When β-Ga2O3 (C2/m) with Ta on 2.5% of the Ga sites (9.5×10²⁰ cm⁻³) (periodic array of neutral dopants, site beside 6 O, at the undoped r2SCAN lattice, site symmetry m, no spin-orbit coupling) is calculated with TASK on r²SCAN geometries (remark: not checked against measurements), the proportion of the CBM wavefunction residing on Ta is 3.5 % and the minority-spin CBM minus majority-spin CBM is -0.011 eV.